Calculated properties

Ba4Ag3Ga (Pmm2), (010) surface, ending in Ba2AgGa over Ba2Ag2 and, on the other side, ending in Ba2Ag2 over Ba2AgGa by r2SCAN → surface energy averaged over both terminations 0.49 J m⁻², isotropic part of the mean tensile surface stress 0.4 N/m
CsDyMo2O8(1 0 0) surface (P2/c), a half layer of Cs termination above O by r2SCAN → shift of the outer Cs atoms toward the vacuum, relative to the slab midplane -0.43 Å